DFT results

Within r²SCAN, an O atom (bonded to 2 In and 1 Zn; 2.90 Å from the defect) at interstitial H (charge +1; as a hydroxyl; nearest metals In at 2.7 Å, In at 2.8 Å, Zn at 2.9 Å, In at 3.2 Å and In at 3.6 Å) in amorphous InGaZnO4 with a low mass density of 4.75 g cm⁻³ (remark: not checked against measurements; a learned potential made the glass; includes a lasting rearrangement of the glass; without the cell's charged background, about 0.2 eV higher per unit of positive charge; with the core hole its sign may differ) is found to have an initial-state O 1s core-level shift (CLS) from the mean O binding energy in the defect-free film of 0.01 eV and an O 1s binding energy shift without final-state effects, relative to the same atom in the absence of the defect of 0.52 eV.

Within r²SCAN, an O atom (bonded to 3 Ga; 2.39 Å from the defect) at interstitial H (charge -1; as H on metal; nearest metals Ga at 1.6 Å, Ga at 1.9 Å, Ga at 2.8 Å, Ga at 2.9 Å and Ga at 2.9 Å) in amorphous-phase Ga2O3 (remark: not checked against measurements; a learned potential made the glass; usually not the lowest form at this charge; without the cell's charged background, about 0.2 eV higher per unit of positive charge; with the core hole its sign may differ) is found to have an initial-state O 1s core-level shift (CLS) from the mean O binding energy in the defect-free film of 0.50 eV and an O 1s binding energy shift without final-state effects, relative to the same atom in the absence of the defect of -0.25 eV.

Within r²SCAN, an O atom (bonded to 1 In and 2 Zn; 2.85 Å from the defect) at an O vacancy holding two H (charge +2; as one H on metal and a hydroxyl; the missing O was bonded to 3 In; nearest metals In at 2.1 Å, In at 2.2 Å, In at 2.9 Å, Zn at 3.5 Å and In at 3.6 Å) in a-InZnO (In:Zn = 1:5) (remark: not checked against measurements; a learned potential made the glass; without the cell's charged background, about 0.2 eV higher per unit of positive charge; with the core hole its sign may differ) is found to have an initial-state O 1s core-level shift (CLS) from the mean O binding energy in the defect-free film of -0.10 eV and an O 1s binding energy shift without final-state effects, relative to the same atom in the absence of the defect of 0.48 eV.

Within r²SCAN, an O atom (bonded to 3 Zn; to 4 Zn without the defect; 1.90 Å from the defect) at interstitial H (charge +1; as a hydroxyl; nearest metals Zn at 2.4 Å, Zn at 2.5 Å, Zn at 2.6 Å, Zn at 2.8 Å and Zn at 2.9 Å) in amorphous multicomponent oxide with In, Ga and Zn cations in a mole ratio of 1:3:6 (remark: not checked against measurements; a learned potential made the glass; includes a lasting rearrangement of the glass; without the cell's charged background, about 0.2 eV higher per unit of positive charge; with the core hole its sign may differ) is found to have an initial-state O 1s core-level shift (CLS) from the mean O binding energy in the defect-free film of -0.30 eV and an O 1s binding energy shift without final-state effects, relative to the same atom in the absence of the defect of -0.40 eV.

Within r²SCAN, an O atom (bonded to 2 In and 1 Ga; 3.36 Å from the defect) at an O vacancy holding one H (charge -1; as H on metal; the missing O was bonded to 4 Zn; nearest metals Zn at 1.5 Å, Zn at 1.7 Å, In at 2.1 Å, Zn at 2.7 Å and Zn at 3.3 Å) in amorphous multicomponent oxide with In, Ga and Zn cations in a mole ratio of 1:1:4 (remark: not checked against measurements; a learned potential made the glass; it may ionize in a larger cell; metals trap two of the electrons, and in HSE06 such forms are almost never as stable as charge +1; without the cell's charged background, about 0.2 eV higher per unit of positive charge; with the core hole its sign may differ) is found to have an initial-state O 1s core-level shift (CLS) from the mean O binding energy in the defect-free film of -0.32 eV and an O 1s binding energy shift without final-state effects, relative to the same atom in the absence of the defect of 0.01 eV.

Within r²SCAN, an O atom (bonded to 1 In and 3 Zn; 2.94 Å from the defect) at an O vacancy holding two H (charge +2; as one H on metal and a hydroxyl; the missing O was bonded to 2 In and 2 Zn; nearest metals In at 2.0 Å, Zn at 2.1 Å, In at 2.7 Å, Zn at 3.3 Å and Zn at 3.4 Å) in a-InZnO (In:Zn = 2:1) (remark: not checked against measurements; a learned potential made the glass; without the cell's charged background, about 0.2 eV higher per unit of positive charge; with the core hole its sign may differ) is found to have an initial-state O 1s core-level shift (CLS) from the mean O binding energy in the defect-free film of -0.20 eV and an O 1s binding energy shift without final-state effects, relative to the same atom in the absence of the defect of 0.04 eV.

Within r²SCAN, an O atom (bonded to 1 In and 3 Zn; 3.96 Å from the defect) at interstitial H (charge -1; as a hydroxyl; nearest metals Zn at 2.5 Å, In at 2.7 Å, Ga at 2.7 Å, Ga at 2.9 Å and Ga at 3.0 Å) in amorphous multicomponent oxide with In, Ga and Zn cations in a mole ratio of 2:1:2 (remark: not checked against measurements; a learned potential made the glass; it may ionize in a larger cell; metals trap two of the electrons, and in HSE06 such forms are almost never as stable as charge +1; includes a lasting rearrangement of the glass; without the cell's charged background, about 0.2 eV higher per unit of positive charge; with the core hole its sign may differ) is found to have an initial-state O 1s core-level shift (CLS) from the mean O binding energy in the defect-free film of -0.57 eV and an O 1s binding energy shift without final-state effects, relative to the same atom in the absence of the defect of -0.29 eV.

Within r²SCAN, an O atom (bonded to 2 In and 1 Ga; 3.28 Å from the defect) at interstitial H (charge -1; as H on metal; nearest metals In at 1.8 Å, Ga at 2.7 Å, In at 2.8 Å, Ga at 2.9 Å and Ga at 3.1 Å) in amorphous In-Ga oxide (In:Ga = 1:1) (remark: not checked against measurements; a learned potential made the glass; usually not the lowest form at this charge; without the cell's charged background, about 0.2 eV higher per unit of positive charge; with the core hole its sign may differ) is found to have an initial-state O 1s core-level shift (CLS) from the mean O binding energy in the defect-free film of -0.06 eV and an O 1s binding energy shift without final-state effects, relative to the same atom in the absence of the defect of -0.06 eV.